Calculated properties

A neutral Ga monovacancy (V$_{\mathrm{Ga}}$) (site 1 of 4) in Ga$_{7}$AsSb$_{6}$ (space group Imm2, orthorhombic) (28-atom host supercell, chemical potentials taken from the elemental phases) was studied in PET-OMAD-S (machine-learned potential), where its formation energy equals 2.15 eV.

Within HSE06, Co$_{2}$Ag(10-10) (space group P-3m1, trigonal) (slab thickness = 9.1 Å) (remark: doubtful: it includes the strain energy of another functional's geometry) is found to have a surface energy of 1.12 J/m².

Within r2SCAN, a neutral Sc vacancy in Sc2Ta3C4 (space group C2/m) (27-atom cell) is found to have a density of states within about 0.4 eV of the Fermi level of 0.291 states/eV per atom.

Within PBEsol, V substituting for Fe in epsilon-FeSi (space group P213) (1 in 16) is found to have a lattice constant a of 4.423 Å, a mean distance from the doped site to its 13 nearest neighbours of 2.552 Å and a change in volume per atom of 1.342 %.

B$_{2}$NP (space group R3m, rhombohedral) was studied in r2SCAN, where its lattice constant a equals 2.915 Å, its lattice constant c equals 28.54 Å, its density equals 3.159 g/cm³, its mean distance to the nearest neighbour equals 1.688 Å and its shortest distance between two atoms equals 1.537 Å.

Within PBEsol, Fr2NaInF6 (space group Fm-3m) is found to have an electron effective mass of 0.45 electron masses.

ordered KAuSe$_{0.25}$S$_{1.75}$ (space group Imm2, orthorhombic) was studied in SCAN (remark: doubtful: it includes the strain energy of another functional's geometry), where its energy of mixing from KAuSe2 and KAuS2 in the P4/mbm structure equals 2.538 meV/atom.

Within r2SCAN, a neutral P monovacancy (V$_{\mathrm{P}}$) in La$_{4}$NP$_{2}$Bi (space group Cmcm, orthorhombic) (32-atom simulation cell) is found to have a mean outward shift of the defect site's first shell of neighbours of 0.034 Å and a largest shift of a host atom of 0.344 Å.